Simulation summary

| compound | space group | functional | result |
|---|---|---|---|
| Gd$_3$Ni$_3$AlGa$_2$ | Amm2 | DFT (r2SCAN) | density of states within about 0.4 eV of the Fermi level 0.656 states/eV per atom; spin polarisation near the Fermi level 3.25 %; largest spin moment on one atom 6.887 μB |
| SrAg$_5$In | I$\bar{4}$m2 | HSEsol | density of states within about 0.2 eV of the Fermi level 0.332 states/eV per atom |